First-principles data

HISS gives triclinic Y$_2$Cl$_2$I$_3$Br (P1) (remark: doubtful: it includes the strain energy of another functional's geometry) an energy of mixing from YClBr2 and YClI2 in the C2/m structure of 0.845 meV/atom.

HISS gives monoclinic YClIBr (C2) (remark: doubtful: it includes the strain energy of another functional's geometry) an energy of mixing from YClBr2 and YClI2 in the C2/m structure of 1.257 meV/atom.